Computed values

PET-MAD-S 1.6 (machine-learned potential) predicts that ScGaAl2N4 [Pm] (-0.8% biaxial strain in the (001) plane) has an E$_{strain}$ of 1.501 meV atom⁻¹ and a half-trace of the in-plane stress tensor (compression negative) of -2.600 GPa.